Computed values

r2SCAN meta-GGA predicts that ZrNb2Fe9 (P3m1) has a shear modulus μ of 87 GPa and a Young's modulus E of 220 GPa.

r2SCAN+rVV10 gives a neutral missing I atom (VI) in Cs4TlI5 (No. 79) (iodine-rich environment) a ΔEf of 3.27 eV.

r2SCAN meta-GGA predicts that NaNi4As3 (No. 123) has a shear modulus μ of 39 GPa and a Young's modulus E of 103 GPa.

r2SCAN meta-GGA predicts that Y5Au2Si2 (No. 64) has a theoretical density of 6.83 g/cm3, an energy relative to competing phases of 34 meV atom⁻¹, a cohesive energy Ec of 4.93 eV atom⁻¹ and a Fermi-level density of states of 0.71 per eV per atom.

r2SCAN meta-GGA gives ordered IrSb0.125As2.875 (No. 6) a shear modulus μ of 95 GPa and a Young's modulus E of 233 GPa.

r2SCAN+D4 gives BiSb2Te3 (P-3m1) a shear modulus μ of 19 GPa and a Young's modulus E of 48 GPa.

r2SCAN, for its lowest face gives Mn5GeB2 (I4/mcm) a surface energy γ of 1.59 J/m^2 and a work function of 4.60 eV.

HSE06 hybrid DFT predicts that Cu2O (No. 224) has a magnetic moment per atom of 0.00 μ_B/atom.

r2SCAN meta-GGA gives a (107)-oriented Fe3Ir4 surface (No. 139) a surface energy of 2.22 J/m^2.

r2SCAN meta-GGA gives Li18AgTa17O36 (No. 38) a largest site-resolved magnetic moment of 0.14 μB.

r2SCAN+rVV10 gives CsDyS2 (P63/mmc) a heat of formation of -2.18 eV atom⁻¹.

r2SCAN+U predicts that a neutral V vacancy in V3O5 (P2/c) (V-rich) has a ΔEf of 4.22 eV.

HSE06 hybrid DFT predicts that Ag2InGaTe4 (No. 82) has a mean atomic volume of 32.5 Å³ per atom.

r2SCAN meta-GGA predicts that ThMn3Al2 (No. 65) has a theoretical density of 6.92 g/cm3, an energy relative to competing phases of -13 meV atom⁻¹, a cohesive energy Ec of 4.10 eV atom⁻¹ and a Fermi-level density of states of 0.76 per eV per atom.

r2SCAN meta-GGA predicts that a (100)-oriented MgCu2-type BaPd2 surface has an E_vac − EF of 2.74 eV.

r2SCAN+rVV10 predicts that a (101)-oriented PtSe surface (No. 131) has a valence band maximum below the vacuum level of 5.36 eV.